Calculations on a Cd substitutional on In (Cd_In) in Zn2InPN4 (Pmn2_1, orthorhombic) (1 in 4) with HSE06 hybrid DFT yield a computed widest DOS gap near the Fermi level E_F of 2.755 eV and a computed ε(lowest unoccupied) − ε(highest occupied) of 0.000 eV.
Calculations on a P substitutional on S (P_S) in CsYbS2 (P6_3/mmc, hexagonal) (1 in 16) with SOGGA yield an electronic DOS in a window of about ±0.4 eV centered on the Fermi energy of 0.209 states/eV per atom.
With DFT (PBEsol), we obtain for Ca2AgBiS4 (P2/m) a mean atomic volume of 22.2 Å^3/atom.
Calculations on MnPdNi (P-6m2, hexagonal) with DFT (PBEsol) yield a mean atomic volume of 12.9 Å^3/atom.
Calculations on L12 NbRu3(311) (Pm-3m, cubic) (4.6 Å film) with DFT-LDA (remark: doubtful: it includes the strain energy of another functional's geometry) yield a surface formation energy of 3.37 J/m2.
Calculations on a neutral Al-site vacancy (V_Al) (next to 4 Sb) in ordered In0.25Al0.75P0.5Sb0.5 (P3m1, trigonal) (32-atom cell) with DD-RSH-CAM (remark: doubtful) yield a computed widest DOS gap near the Fermi level E_F of 0.203 eV, a computed ε(lowest unoccupied) − ε(highest occupied) of 0.000 eV, a cell spin magnetic moment of 0.500 μ_B and a maximum spin magnetic moment on a single atom of 0.057 μ_B.
Calculations on ordered Al2Te0.5S2.5 (Imm2, orthorhombic) with OFR2 (remark: doubtful) yield a harmonic mean of the directional hole effective masses of 2.318 mₑ.
With r2SCAN+rVV10, we obtain for WCr (Imma) a heat of formation of 0.19 eV atom⁻¹.
With DFT (PBEsol), we obtain for Ba2Pt3Cu (R-3m, rhombohedral) a mean atomic volume of 20.1 Å^3/atom.
With PBEsol+DMFT, we obtain for FeIr2Pd (R3m, rhombohedral) a maximum long-time d-shell magnetic moment in the paramagnetic phase of 1.308 μ_B, a largest instantaneous d-shell moment m_inst of 2.188 μ_B and a QP mass enhancement of 1.896.
With BEEF-vdW, we obtain for N substituting for O (site 4 of 4) in Ba2Nb5O9 (P4/mmm) (1 in 18) an electronic DOS in a window of about ±0.4 eV centered on the Fermi energy of 0.217 states/eV per atom.
With PET-OMat-S (machine-learned potential), we obtain for YNi2Al2 (I4/mmm, tetragonal) a mean atomic volume of 16.4 Å^3/atom.